Crystal	Symmetry	Case	Theory	Volume [Å³/atom]
Sn3GeSi8	Cm	-1% uniaxial strain along [010]	PET-OMAD-S (machine-learned potential)	23.3
GaB5N3P3	P3m1	-	rev-vdW-DF2	9.9
CsLaSn₂O₆	I-42m, No. 121	-	DFT (PBE)	14.8
KLaSn₂O₆	P4/mmm, No. 123	input geometry with Cm symmetry	DFT (r2SCAN)	13.4